crystal; case; theory; remark; result
amorphous HfO2 with 6.7 OH per nm²; "reaction HfCl4 → HfCl3* + Cl* at a full inhibitor layer of benzoic acid (bound by PhCOOH + OH* → C7H5O2* + H2O; 5.0 per nm²), less one molecule per cell,, 1.19 nm² cell"; rev-vdW-DF2//r2SCAN+rVV10; "not checked against measurements; one patch of a glass that a learned potential made; the top may be a constrained point on the way into the layer"; "E_TS − E(separated reactants) 0.54 eV; inhibitor-induced shift in transition-state energy (inhibited minus uninhibited surface, each at its best site) 2.30 eV"
model SiOCH: methylated a-SiO2, 2.8 Si-CH3 nm⁻², 1.4 OH nm⁻²; reaction O-H* + Si(NCO)4 → O-Si(NCO)3* + HNCO, 10 Pa gas pressure, 1.45 nm² cell; transition-state theory on HSE06-D3(BJ)//r2SCAN+rVV10; "not checked against measurements; one patch of a glass that a learned potential made; the slab may have a lower form"; "Arrhenius-form activation energy for release of the gaseous product from the surface at 250 °C 0.37 eV; log10(k_des/s⁻¹) of the gaseous product at 250 °C 11.8"
clean TiN(100); inhibitor layer of benzoic acid (bound by PhCOOH → C7H5O2* + ½ H2), 1.78 nm² supercell; rev-vdW-DF2//r2SCAN+rVV10; "r2SCAN+rVV10 missed its lab check on layers' densities and losses; its electronic state is in doubt"; mean reaction energy of the molecules added between 0 and 0.6 per nm² -2.25 eV